DFT results

| formula | symmetry | method | result | lab value |
|---|---|---|---|---|
| UInMg<sub>2</sub>S<sub>6</sub> | R3, no. 146 | r2SCAN shifted to the HSE06 gap | long-wavelength limit of the optical refractive index n<sub>∞</sub> 2.50; electronic dielectric constant 6.23; n(589 nm) 2.67; zero-frequency electronic birefringence Δn(0) 0.014; 589 nm birefringence 0.024; direct absorption onset at α = 1 μm⁻¹ 3.03 eV | - |
| NbSiO<sub>4</sub> | I4<sub>1</sub>/amd, no. 141 | r2SCAN shifted to the HSE06 gap | long-wavelength limit of the optical refractive index n<sub>∞</sub> 2.02; electronic dielectric constant 4.09; n(589 nm) 2.10; zero-frequency electronic birefringence Δn(0) 0.119; 589 nm birefringence 0.110; direct absorption onset at α = 1 μm⁻¹ 2.62 eV | - |
| RbLiCo2Br8 | P-1 | r2SCAN+U+rVV10 shifted to the HSE06 gap | long-wavelength limit of the optical refractive index n<sub>∞</sub> 2.13; electronic dielectric constant 4.52; n(589 nm) 2.65; zero-frequency electronic birefringence Δn(0) 0.047; 589 nm birefringence 0.508; direct absorption onset at α = 1 μm⁻¹ 1.99 eV | - |
| LaSrO<sub>2</sub>Br | Cmcm, no. 63 | r2SCAN shifted to the HSE06 gap | long-wavelength limit of the optical refractive index n<sub>∞</sub> 1.89; electronic dielectric constant 3.56; n(589 nm) 1.93; zero-frequency electronic birefringence Δn(0) 0.079; 589 nm birefringence 0.087; V<sub>d</sub> 33 | - |
| α-MoCl<sub>3</sub> | - | r2SCAN+U+rVV10 shifted to the HSE06 gap | long-wavelength limit of the optical refractive index n<sub>∞</sub> 2.05; electronic dielectric constant 4.19; n(589 nm) 2.12; zero-frequency electronic birefringence Δn(0) 0.070; 589 nm birefringence 0.086; V<sub>d</sub> 19 | - |
| (C<sub>6</sub>H<sub>8</sub>N<sub>4</sub>)Cl<sub>2</sub> | C2/m, no. 12 | r2SCAN+rVV10 shifted to the HSE06 gap | long-wavelength limit of the optical refractive index n<sub>∞</sub> 1.79; electronic dielectric constant 3.21; n(589 nm) 1.86; zero-frequency electronic birefringence Δn(0) 0.498; 589 nm birefringence 0.620; V<sub>d</sub> 13 | - |
| MnAs<sub>4</sub>S<sub>7</sub> | C2/m, no. 12 | r2SCAN+rVV10 shifted to the HSE06 gap | long-wavelength limit of the optical refractive index n<sub>∞</sub> 4.03; electronic dielectric constant 16.3; n(589 nm) 5.18; zero-frequency electronic birefringence Δn(0) 1.498; 589 nm birefringence 2.475; direct absorption onset at α = 1 μm⁻¹ 1.13 eV | - |
| Sc<sub>2</sub>Cd<sub>3</sub>Ge<sub>3</sub>O<sub>12</sub> garnet | - | r2SCAN shifted to the HSE06 gap | long-wavelength limit of the optical refractive index n<sub>∞</sub> 1.92; electronic dielectric constant 3.69; n(589 nm) 1.96; V<sub>d</sub> 37; direct absorption onset at α = 1 μm⁻¹ 4.74 eV; theoretical blueshift of the absorption onset from the bandgap 0.55 eV | refractive index 1.974 (at 589 nm) |